DFT-r2SCAN run on Ti₄GaC₂P in P6̄m2, hexagonal finished: 450 nm reflectance = 47 %, 550 nm reflectance = 48 %, 633 nm reflectance = 47 %, 650 nm reflectance = 47 %
r2SCAN+rVV10 run on laitakarite (Bi₄Se₂S) finished: worst-axis resistivity scaling figure of merit ρ0 × λ = 429 ×10⁻¹⁶ Ω m²
DFT-r2SCAN run on TiPdGe in P6̄2m, hexagonal finished: modulus of rigidity = 65.9 GPa, Young modulus = 174 GPa, Poisson ratio = 0.32, crystallographic density Dx = 8.08 g/cm³, hydrostatic bulk modulus = 163 GPa, AU = 0.35
DFT-r2SCAN run on Co₃NiSi₄ in R3, rhombohedral finished: bare plasma frequency ωpl = 3.22 eV, rms electron group velocity at EF = 3.18 ×10⁵ m/s, ρλ = 16.0 ×10⁻¹⁶ Ω m², lowest Drude plasma frequency = 2.52 eV, plasma frequency along the direction where it is highest = 3.51 eV, ρλ product along the best axis = 13.6 ×10⁻¹⁶ Ω m²
DFT-r2SCAN run on Sc₆PdBi₂ in P6̄2m, hexagonal finished: net spin moment = 0.50 μB/atom
r2SCAN+U+rVV10 run on Co₅(TeO₃)₄Cl₂ in C2/c, monoclinic finished: mean Bader charge on cobalt atoms = 1.43 e, mean Bader charge on tellurium atoms = 2.34 e, mean Bader charge on chlorine atoms = -0.72 e, mean Bader charge on oxygen atoms = -1.25 e
DFT-r2SCAN run on LaZr₂Pd₉ in P4/mmm, tetragonal finished: ⟨ε2^inter⟩ (800–2500 nm) = 8.4
DFT-r2SCAN run on HgHfF₆ in R3̄, rhombohedral finished: electron band mass = 0.79 m0
r2SCAN+rVV10 run on Rb₃NdAc₂S₆ in C2/m, monoclinic finished: occupation n_4p per Rb atom = 6.0, DOS-weighted average of E − E_VBM over occupied Rb 4p states = -9.72 eV, occupation n_5d per Nd atom = 1.7, occupation n_6d per Ac atom = 1.8, occupation n_5f per Ac atom = 0.5, DOS-weighted average of E − E_VBM over occupied Ac 5f states = -1.89 eV
r2SCAN+rVV10 run on CuZnBr₄ in I4̄, tetragonal finished: mean atomic volume = 28.4 Å³/atom
DFT-r2SCAN run on CoNi₂Ga₃ in P4/mmm, tetragonal finished: net spin moment = 0.18 μB/atom
DFT-HSE06 run on Na₃Nd₂TmTe₆ in C2/m, monoclinic (remark: 4f levels left out) finished: calculated E_gap = 1.74 eV